Calculated properties

When the W-Ru-Ni compound WRu2Ni (I4/mmm) is calculated with HISS, the min. optical phonon freq. at Γ (imag. as negative) is 157.8 cm^-1.

We ran SevenNet-0 (machine-learned potential) on the strontium cadmium oxide SrCdO2 (Pnma) and found that its min. optical phonon freq. at Γ (imag. as negative) is 53.14 cm^-1.

We ran PBEsol on the Pd-Ag-Cu compound Pd3AgCu2 (P-3m1) and found that its min. optical phonon freq. at Γ (imag. as negative) is 52.17 cm^-1.

We ran HSE06 on Sr2AlSbO6 (I4/m) and found that its min. optical phonon freq. at Γ (imag. as negative) is 21.31 cm^-1.

When InGa2Al3As4Sb2 (Cm) (-1.5% axial strain in the [100] direction) is calculated with r²SCAN, the min. optical phonon freq. at Γ (imag. as negative) is 44.36 cm^-1.

We ran r2SCAN+D3(BJ)-ATM on BaBiPO6 (P312) and found that its min. optical phonon freq. at Γ (imag. as negative) is 95.29 cm^-1, its average ε∞ is 3.945, its mean long-wavelength refractive index is 1.986 and its signed birefringence (nε − nω) is -0.340.

When Al2PAs (Pmc21) (external pressure of 2 GPa) is calculated with PBEsol, the min. optical phonon freq. at Γ (imag. as negative) is 66.83 cm^-1, the isotropic average of the lattice thermal conductivity tensor at room temperature is 36.47 W/m-K and the average κL at room temperature (isotopically pure) is 36.47 W/m-K.

We ran r²SCAN on the Ag-Zn compound Ag4Zn (Immm) and found that its min. optical phonon freq. at Γ (imag. as negative) is 47.77 cm^-1.